Task: estimate the TM result for Hf$_{3}$TiPd$_{2}$ (P4mm).
Answer: DOS near E$_{F}$ (about ±0.2 eV) 0.652 states/eV per atom

Q: What does HSE give for Pb$_{4}$GeSn$_{3}$ (Amm2) (-2.4% biaxial strain in the (010) plane, other dimensions held)?
A: The DOS near E$_{F}$ (about ±0.2 eV) is 0.098 states/eV per atom, the ΔE vs. the undeformed cell is 12.29 meV atom⁻¹ and the direction-averaged in-plane stress σ$_{ip}$ (positive for tension) is -2.369 GPa.

Task: estimate the WC result for SrAgPd$_{2}$Ga (I$\bar{4}$m2).
Answer: DOS near E$_{F}$ (about ±0.2 eV) 0.407 states/eV per atom

Q: What does MS1 give for PbSiC (P$\bar{3}$m1)?
A: The DOS near E$_{F}$ (about ±0.2 eV) is 0.344 states/eV per atom.

Q: What does HSE give for ScRh$_{2}$NiB (P4/mmm) (-3% biaxial strain in the (110) plane)?
A: The DOS near E$_{F}$ (about ±0.2 eV) is 0.038 states/eV per atom, the ΔE vs. the undeformed cell is 27.82 meV atom⁻¹ and the direction-averaged in-plane stress σ$_{ip}$ (positive for tension) is -11.82 GPa.

Q: What does HSE12s+SOC give for ZrTaSnS6 (P3m1)?
A: The DOS near E$_{F}$ (about ±0.2 eV) is 0.242 states/eV per atom.

Task: estimate the AM05 result for Sr4MgAg (P4/mmm) (on the lattice of Ca4MgAg).
Answer: DOS near E$_{F}$ (about ±0.2 eV) 0.906 states/eV per atom

Q: What does HSE give for AlB$_{3}$N$_{3}$As (R3m)?
A: The DOS near E$_{F}$ (about ±0.2 eV) is 0.086 states/eV per atom.

Q: What does HISS give for V$_{2}$NbFe (Fm$\bar{3}$m)?
A: The DOS near E$_{F}$ (about ±0.2 eV) is 0.718 states/eV per atom and the average electron speed at the Fermi level is 4.132 10⁵ m/s.

Task: estimate the r²SCAN result for PdPtAgAl (I4/mmm) (on the lattice of PdPtAgGa).
Answer: DOS near E$_{F}$ (about ±0.2 eV) 0.268 states/eV per atom

Q: What does LDA give for Ti$_{3}$Al (Pmmn)?
A: The DOS near E$_{F}$ (about ±0.2 eV) is 0.992 states/eV per atom.

Q: What does vdW-DF give for MgTi$_{2}$Ir$_{3}$ (P4/mmm)?
A: The DOS near E$_{F}$ (about ±0.2 eV) is 0.593 states/eV per atom.

Task: estimate the SCAN result for YAgCuIn (F-43m) (on the lattice of ScAgCuIn).
Answer: DOS near E$_{F}$ (about ±0.2 eV) 0.289 states/eV per atom and average electron speed at the Fermi level 7.803 10⁵ m/s

Task: estimate the HSE result for YZnP (P$\bar{6}$m2) (on the lattice of YCuP).
Answer: DOS near E$_{F}$ (about ±0.2 eV) 0.106 states/eV per atom

Task: estimate the OFR2 result for PdCu$_{4}$Sb (F$\bar{4}$3m) (at 12 GPa).
Answer: DOS near E$_{F}$ (about ±0.2 eV) 0.373 states/eV per atom

Task: estimate the GGA-PBEsol result for Si$_{4}$Ge$_{3}$Sn (Cm) (-1% biaxial strain in the (001) plane).
Answer: DOS near E$_{F}$ (about ±0.2 eV) 0.046 states/eV per atom, ΔE vs. the undeformed cell 1.858 meV atom⁻¹ and direction-averaged in-plane stress σ$_{ip}$ (positive for tension) -1.284 GPa

Task: estimate the LDA result for La$_{3}$NAs$_{2}$ (Immm).
Answer: DOS near E$_{F}$ (about ±0.2 eV) 0.177 states/eV per atom

Task: estimate the HSE result for CaLi2In (Fm-3m).
Answer: DOS near E$_{F}$ (about ±0.2 eV) 0.537 states/eV per atom and average electron speed at the Fermi level 5.090 10⁵ m/s

Q: What does HSE06+D3(BJ) give for TiSnTaSe$_{6}$ (P3m1)?
A: The DOS near E$_{F}$ (about ±0.2 eV) is 0.247 states/eV per atom, the G$_{H}$ is 32.78 GPa, the modulus of elasticity (Hill average) is 80.30 GPa, the second-order elastic constant C$_{11}$ is 142.2 GPa, the second-order elastic constant C$_{12}$ is 33.91 GPa and the second-order elastic constant C$_{13}$ is 16.07 GPa.

Task: estimate the HSE result for Cr$_{2}$Ir (Cmcm).
Answer: DOS near E$_{F}$ (about ±0.2 eV) 0.534 states/eV per atom

Task: estimate the HISS result for AuSn$_{2}$ (R$\bar{3}$m) (+2.25% shear strain between [11-20] and [0001]) (remark: doubtful: it relaxed to a cell whose proportions differ from the given one's by over 8%).
Answer: DOS near E$_{F}$ (about ±0.2 eV) 0.443 states/eV per atom, average electron speed at the Fermi level 10.61 10⁵ m/s, ΔE vs. the undeformed cell 1.527 meV atom⁻¹ and shearing stress 0.517 GPa

Task: estimate the HSE result for Mg2Pt (I4/mcm) (remark: doubtful).
Answer: DOS near E$_{F}$ (about ±0.2 eV) 0.145 states/eV per atom

Task: estimate the WC result for MgSc$_{2}$Au (Fm$\bar{3}$m).
Answer: DOS near E$_{F}$ (about ±0.2 eV) 0.825 states/eV per atom and average electron speed at the Fermi level 3.193 10⁵ m/s

Task: estimate the WC result for La$_{2}$Rh$_{3}$Ge (R$\bar{3}$m).
Answer: DOS near E$_{F}$ (about ±0.2 eV) 0.518 states/eV per atom